## V3Ru2Fe2(0001) surface [R-3m], 17.7-Å-thick slab
MVS results
remark: doubtful
N(E) within ~0.2 eV of E_F: 0.819 states/eV per atom
spin polarization near the Fermi level: -3.14 %
maximum atom-resolved spin moment: 2.916 Bohr magnetons